Simulation summary

detailed balance with unit sticking on rev-vdW-DF2 run on SiCl₃OCH(CH₂N(CH₃)₂)(CH₃) on the Ni/Si-terminated (010) surface of NiSi (axes b < a < c) (remark: this method missed its lab check on binding energies; the surface itself rearranges) finished: log10(k_des/s⁻¹) at 200 °C = 4.5, log10(k_des/s⁻¹) at 300 °C = 7.0, log10(k_des/s⁻¹) at 400 °C = 8.7
detailed balance with unit sticking on RPBE//rev-vdW-DF2 run on adsorbed AlI on the Al/Cu-terminated (001) facet of the η2 phase of CuAl (lattice parameters a > c > b) (remark: the same calculation in rev-vdW-DF2 missed its lab check on binding energies) finished: log10(k_des/s⁻¹) at 200 °C = 0.0, log10(k_des/s⁻¹) at 300 °C = 2.8, log10(k_des/s⁻¹) at 400 °C = 4.7
detailed balance with unit sticking on optB88-vdW//rev-vdW-DF2 run on ZrCl₄* on Al-terminated D0₂₃ (tI16) ZrAl₃(110) (remark: the same calculation in rev-vdW-DF2 missed its lab check on binding energies) finished: log10(k_des/s⁻¹) at 200 °C = -7.7, log10(k_des/s⁻¹) at 300 °C = -3.3, log10(k_des/s⁻¹) at 400 °C = -0.3
detailed balance with unit sticking on r²SCAN+rVV10//rev-vdW-DF2 run on Al(EtCp) adsorbed on Al-terminated NiAl(100) (remark: the same calculation in rev-vdW-DF2 missed its lab check on binding energies; an adsorbate's ring lies on the surface, and has nearly left its metal) finished: log10(k_des/s⁻¹) at 200 °C = -10.9, log10(k_des/s⁻¹) at 300 °C = -5.6, log10(k_des/s⁻¹) at 400 °C = -1.9